Calculated properties

| compound | functional | remark | result | experimental value |
|---|---|---|---|---|
| Pm-3n Nb3Pt(100) on Fm-3m SrO(100) | r2SCAN+rVV10 with HSE06 band edges | this method failed a lab check: a barrier's change between two metals on one substrate | n-type SBH 1.17 eV; p-type SBH 3.61 eV | - |
| V2AlC (0001)/InF3 (11-20), lattice match 3 | r2SCAN+rVV10 with HSE06 band edges | this method failed a lab check: a barrier's change between two metals on one substrate | n-type SBH 0.652 eV; p-type SBH 5.79 eV | - |
| FeCo (110)/cubic C (110) | r2SCAN+rVV10 with HSE06 band edges | this method failed a lab check: a barrier's change between two metals on one substrate | n-type SBH 4.03 eV; p-type SBH 1.27 eV | - |
| Ni (100)/t-ZrO2 (100), lattice match 3 | r2SCAN+rVV10 with HSE06 band edges | this method failed a lab check: a barrier's change between two metals on one substrate | n-type SBH 1.98 eV; p-type SBH 3.71 eV | Ni on ZrO2 (cubic): Schottky barrier for electrons 2.04 eV (single crystal, (001) face, yttria-stabilised, about 0.5 monolayer Al at interface, from gap 5.80 eV minus hole barrier, XPS), Schottky barrier for holes 3.76 eV (single crystal, (001) face, yttria-stabilised, about 0.5 monolayer Al at interface, XPS) |
| Be (0001)/MgAl2O4 (111), lattice match 2 | r2SCAN+rVV10 with HSE06 band edges | this method failed a lab check: a barrier's change between two metals on one substrate | n-type SBH 3.83 eV; p-type SBH 3.44 eV | - |
| P63/mmc Sm(0001) on Fm-3m CaS(100) | r2SCAN+rVV10 with HSE06 band edges | this method failed a lab check: a barrier's change between two metals on one substrate; 4f levels left out | n-type SBH 0.334 eV; p-type SBH 3.06 eV | - |
| CoAl (100)/CaS (100) | r2SCAN+rVV10 with HSE06 band edges | this method failed a lab check: a barrier's change between two metals on one substrate | n-type SBH 0.681 eV; p-type SBH 2.71 eV | - |
| MoP (10-11)/SrS (100) | r2SCAN+rVV10 with HSE06 band edges | this method failed a lab check: a barrier's change between two metals on one substrate | n-type SBH 0.818 eV; p-type SBH 2.60 eV | - |
| PdTe2 (0001)/MoO3 (100) | r2SCAN+rVV10 with HSE06 band edges | this method failed a lab check: a barrier's change between two metals on one substrate | n-type SBH 0.271 eV; p-type SBH 2.93 eV | - |
| Ta (110)/TiO2-terminated BaTiO3 (001) | r2SCAN+rVV10 with HSE06 band edges | - | n-type SBH 0.0619 eV | - |
| Mo3B2 (201)/AlSb (110) | r2SCAN+rVV10 with HSE06 band edges | this method failed a lab check: a barrier's change between two metals on one substrate | n-type SBH 0.960 eV; p-type SBH 0.594 eV | - |
| 1L PtTe2 contacted by WSi2 (110) | r2SCAN+rVV10 with HSE06 band edges | this method failed a lab check: a barrier's change between two contacts, against spectra | n-type SBH 0.810 eV; p-type SBH -0.159 eV | - |
| V3Si (111)/hexagonal GaN (0001)A | r2SCAN+rVV10 with HSE06 band edges | this method failed a lab check: a barrier's change between two metals on one substrate | n-type SBH 1.08 eV; p-type SBH 2.12 eV | - |
| Mg (0001)/KTaO3 (110) | r2SCAN+rVV10 with HSE06 band edges | this method failed a lab check: a barrier's change between two metals on one substrate | n-type SBH -0.241 eV; p-type SBH 3.67 eV | - |
| Im-3m W(110) on F-43m ZnS(110) | r2SCAN+rVV10 with HSE06 band edges | this method failed a lab check: a barrier's change between two metals on one substrate | n-type SBH 0.669 eV; p-type SBH 2.73 eV | - |
| P63/mmc Ti(0001) on R-3c Al2O3(01-12) | r2SCAN+rVV10 with HSE06 band edges | this method failed a lab check: a barrier's change between two metals on one substrate | n-type SBH 2.73 eV; p-type SBH 5.46 eV | - |